When a Ga atom (bonded to 5 O; 3.42 Å from the defect) at an O vacancy holding two H (charge +2; as one H on metal and a hydroxyl; the missing O was bonded to 3 Ga; nearest metals Ga at 2.0 Å, Ga at 2.2 Å, Ga at 2.6 Å, Ga at 3.2 Å and Ga at 3.4 Å) in a-InGaO (In:Ga = 1:5) is calculated with LAK on r2SCAN geometries (remark: such values missed their lab check; a learned potential made the glass), the nuclear quadrupole coupling constant C_Q of ⁷¹Ga is 10.9 MHz. When a Ga atom (bonded to 5 O; 3.63 Å from the defect) at an O vacancy (charge 0; the missing O was bonded to 2 Ga and 1 Zn; nearest metals Zn at 1.4 Å, Ga at 1.6 Å, Ga at 2.6 Å, Ga at 3.2 Å and Zn at 3.5 Å) in amorphous InGaZnO4 (cooled at 3 K/ps) is calculated with HSE06 on r2SCAN geometries (remark: such values missed their lab check; a learned potential made the glass), the nuclear quadrupole coupling constant C_Q of ⁷¹Ga is -12.9 MHz. When a Ga atom (bonded to 5 O at 1.81 to 2.10 Å) in amorphous-phase Ga₂O₃ (melt-quench model no. 3, without defects) is calculated with LAK on r2SCAN geometries (remark: such values missed their lab check; a learned potential made the glass), the nuclear quadrupole coupling constant C_Q of ⁷¹Ga is -17.2 MHz. When a Ga atom (bonded to 4 O; 3.99 Å from the defect) at an O vacancy holding two H (charge 0; as two H on metals; the missing O was bonded to 2 Ga and 1 Zn; nearest metals Ga at 1.7 Å, Zn at 1.9 Å, Ga at 2.9 Å, Zn at 3.4 Å and Zn at 3.6 Å) in a-GaZnO (Ga:Zn = 1:5) is calculated with HSE06 on r2SCAN geometries (remark: such values missed their lab check; a learned potential made the glass; includes a lasting rearrangement of the glass), the nuclear quadrupole coupling constant C_Q of ⁷¹Ga is 21.8 MHz. When a Ga atom (bonded to 4 O at 1.78 to 1.93 Å) in a-InGaO (In:Ga = 1:1) (melt-quench model no. 3, without defects) is calculated with r2SCAN (remark: such values missed their lab check; a learned potential made the glass; the sign means little, as η is near 1), the nuclear quadrupole coupling constant C_Q of ⁷¹Ga is -21.7 MHz and the asymmetry parameter of the nuclear quadrupole interaction is 0.94. When a Ga atom (bonded to 4 O; 2.82 Å from the defect) at interstitial H (charge -1; as H on metal; nearest metals Zn at 1.7 Å, In at 1.8 Å, Ga at 2.8 Å, In at 3.2 Å and Zn at 3.2 Å) in amorphous In-Ga-Zn oxide (In:Ga:Zn = 1:3:2) is calculated with r2SCAN (remark: such values missed their lab check; a learned potential made the glass; the structure isn't a minimum in HSE06; usually not the lowest form at this charge; the sign means little, as η is near 1), the nuclear quadrupole coupling constant C_Q of ⁷¹Ga is -10.2 MHz and the asymmetry parameter of the nuclear quadrupole interaction is 0.91. When a Ga atom (bonded to 4 O; 3.54 Å from the defect) at an O vacancy holding one H (charge -1; as H on metal; the missing O was bonded to 1 In and 3 Zn; nearest metals Zn at 1.6 Å, Zn at 1.8 Å, In at 2.0 Å, Zn at 2.1 Å and Zn at 3.5 Å) in amorphous In-Ga-Zn oxide (In:Ga:Zn = 1:1:4) is calculated with HSE06 on r2SCAN geometries (remark: such values missed their lab check; a learned potential made the glass; it may ionize in a larger cell; metals trap two of the electrons, and in HSE06 such forms are almost never as stable as charge +1), the nuclear quadrupole coupling constant C_Q of ⁷¹Ga is 10.9 MHz. When a Ga atom (bonded to 4 O at 1.82 to 1.91 Å) in a-GaZnO (Ga:Zn = 1:1) (melt-quench model no. 2, without defects) is calculated with HSE06 on r2SCAN geometries (remark: such values missed their lab check; a learned potential made the glass), the nuclear quadrupole coupling constant C_Q of ⁷¹Ga is -17.2 MHz. When a Ga atom (bonded to 4 O; 2.60 Å from the defect) at interstitial H (charge -1; as H on metal; nearest metals In at 1.7 Å, Ga at 2.5 Å, Ga at 2.6 Å, Zn at 3.2 Å and Ga at 3.3 Å) in a-In–Ga–Zn–O with cation ratio In:Ga:Zn = 2:2:1 is calculated with HSE06 on r2SCAN geometries (remark: such values missed their lab check; a learned potential made the glass; usually not the lowest form at this charge; includes a lasting rearrangement of the glass), the nuclear quadrupole coupling constant C_Q of ⁷¹Ga is 17.7 MHz. When a Ga atom (bonded to 5 O; 2.77 Å from the defect) at interstitial H (charge -1; as H on metal; nearest metals Ga at 1.6 Å, Ga at 2.5 Å, Ga at 2.8 Å, Ga at 3.0 Å and Ga at 3.3 Å) in amorphous Ga-Zn oxide (Ga:Zn = 5:1) is calculated with HSE06 on r2SCAN geometries (remark: such values missed their lab check; a learned potential made the glass; usually not the lowest form at this charge; the sign means little, as η is near 1), the nuclear quadrupole coupling constant C_Q of ⁷¹Ga is -14.3 MHz. When a Ga atom (bonded to 4 O; 2.35 Å from the defect) at interstitial H (charge -1; as a hydroxyl; nearest metals Ga at 2.3 Å, In at 2.6 Å, Ga at 2.7 Å, In at 3.0 Å and Ga at 3.5 Å) in amorphous In-Ga oxide (In:Ga = 2:1) is calculated with HSE06 on r2SCAN geometries (remark: such values missed their lab check; a learned potential made the glass; it may ionize in a larger cell; metals trap two of the electrons, and in HSE06 such forms are almost never as stable as charge +1; includes a lasting rearrangement of the glass; the sign means little, as η is near 1), the nuclear quadrupole coupling constant C_Q of ⁷¹Ga is -14.7 MHz. We ran r2SCAN on a Ga atom (bonded to 5 O; to 6 O without the defect; 3.99 Å from the defect) at an O vacancy holding one H (charge +1; as H on metal; the missing O was bonded to 3 Ga; nearest metals Ga at 1.9 Å, Ga at 2.3 Å, Ga at 2.3 Å, Zn at 2.5 Å and Ga at 3.4 Å) in a-In–Ga–Zn–O with cation ratio In:Ga:Zn = 1:2:1 (remark: such values missed their lab check; a learned potential made the glass) and found that its nuclear quadrupole coupling constant C_Q of ⁷¹Ga is 21.3 MHz and its asymmetry parameter of the nuclear quadrupole interaction is 0.66. When a Ga atom (bonded to 4 O; 3.64 Å from the defect) at interstitial H (charge -1; as a hydroxyl; nearest metals Ga at 2.5 Å, Ga at 2.5 Å, Zn at 2.6 Å, Zn at 2.7 Å and Ga at 3.1 Å) in a-GaZnO (Ga:Zn = 2:1) is calculated with r2SCAN (remark: such values missed their lab check; a learned potential made the glass; metals trap two of the electrons, and in HSE06 such forms are almost never as stable as charge +1; includes a lasting rearrangement of the glass), the nuclear quadrupole coupling constant C_Q of ⁷¹Ga is -18.8 MHz and the asymmetry parameter of the nuclear quadrupole interaction is 0.88. When a Ga atom (bonded to 4 O at 1.79 to 1.89 Å) in a-In–Ga–Zn–O with cation ratio In:Ga:Zn = 1:4:1 (melt-quench model no. 1, without defects) is calculated with r2SCAN (remark: such values missed their lab check; a learned potential made the glass), the nuclear quadrupole coupling constant C_Q of ⁷¹Ga is 16.4 MHz and the asymmetry parameter of the nuclear quadrupole interaction is 0.61. We ran LAK on r2SCAN geometries on a Ga atom (bonded to 4 O; 2.46 Å from the defect) at interstitial H (charge +1; as a hydroxyl; nearest metals Zn at 2.3 Å, Zn at 2.4 Å, Ga at 2.5 Å, Zn at 2.5 Å and Zn at 2.6 Å) in amorphous Ga-Zn oxide (Ga:Zn = 1:2) (remark: such values missed their lab check; a learned potential made the glass) and found that its nuclear quadrupole coupling constant C_Q of ⁷¹Ga is -11.1 MHz. When a Ga atom (bonded to 5 O; 3.82 Å from the defect) at an O vacancy holding two H (charge +2; as one H on metal and a hydroxyl; the missing O was bonded to 3 In and 1 Zn; nearest metals In at 2.0 Å, Zn at 2.1 Å, In at 2.3 Å, In at 2.7 Å and Ga at 3.1 Å) in amorphous In-Ga-Zn oxide (In:Ga:Zn = 4:2:3) is calculated with HSE06 on r2SCAN geometries (remark: such values missed their lab check; a learned potential made the glass), the nuclear quadrupole coupling constant C_Q of ⁷¹Ga is 7.3 MHz.